DFT results

DFT (LDA) gives polar orthorhombic (Pca21) HfO2 with Er on 6.25% of the cation sites and compensating vacancies on 1.56% of the O sites ((111) film at +2% biaxial strain, one quasi-random Hf30Er2O63 cell, uniform polarization reversal through the tetragonal structure) (remark: not checked against measurements; the tetragonal structure is distorted) a ferroelectric switching energy barrier of 43.2 meV per formula unit, a relative energy of the reversed state (initial state = 0, dopants not redistributed) of 11.1 meV per formula unit and a P_s along c (ΔP/2) of 47.3 μC/cm2.

r2SCAN+rVV10 predicts that O-deficient orthorhombic Pca2_1 ZrO2 with uncompensated vacancies on 1.56% of the O sites (biaxially strained (+2%) (001) film, Zr32O63 cell, single-domain polarization reversal passing through the tetragonal phase) (remark: not checked against measurements) has a ferroelectric switching energy barrier of 41.0 meV per formula unit, a relative energy of the reversed state (initial state = 0, dopants not redistributed) of 0.1 meV per formula unit and a P_s along c (ΔP/2) of 47.1 μC/cm2.

DFT (PBEsol) gives HfO2 (polar orthorhombic Pca2₁) doped with Sc on 12.5% of the cation sublattice and charge-balanced by vacancies on 3.12% of O sites ((001) epitaxial film, biaxial strain of +2%, alloy modelled by one Hf28Sc4O62 SQS, spatially uniform switching by oxygen transit through the metal planes, via Pbcm) (remark: not checked against measurements; includes an atom's hop to another site) a ferroelectric switching energy barrier of 160.6 meV per formula unit, a relative energy of the reversed state (initial state = 0, dopants not redistributed) of 12.0 meV per formula unit and a P_s along c (ΔP/2) of 68.8 μC/cm2.

DFT (PBEsol) gives wurtzite GaN with In on 8.33% of the cation sites ((0001) film at +3% biaxial strain, one quasi-random Ga44In4N48 cell, lowest unconstrained path found for polarization reversal in 48 formula units) (remark: not checked against measurements) a ferroelectric switching energy barrier of 96.3 meV per formula unit.

DFT (PBEsol) predicts that Pca2₁ ZrO2 with Ca on 3.12% and W on 3.12% of the cation sites (zero stress, single Zr30CaWO64 SQS, homogeneous polarization switching via Pbcm, O ions crossing the cation planes) (remark: not checked against measurements) has a ferroelectric switching energy barrier of 133.6 meV per formula unit, a relative energy of the reversed state (initial state = 0, dopants not redistributed) of 0.1 meV per formula unit and a P_s along c (ΔP/2) of 67.1 μC/cm2.

r2SCAN+rVV10 predicts that HfO2 (polar orthorhombic Pca2₁) doped with Y on 6.25% of the cation sublattice and charge-balanced by vacancies on 1.56% of O sites (ε = +3% (biaxial), (111) film, Hf30Y2O63 SQS supercell, uniform P reversal along the tetragonal-mediated path) (remark: not checked against measurements; the tetragonal structure is no minimum here, so the path may pass by others) has a ferroelectric switching energy barrier of 34.5 meV per formula unit, a relative energy of the reversed state (initial state = 0, dopants not redistributed) of 13.1 meV per formula unit, a P_s along c (ΔP/2) of 38.7 μC/cm2 and a projection of the spontaneous electric polarisation onto the film normal of 21.8 μC/cm2.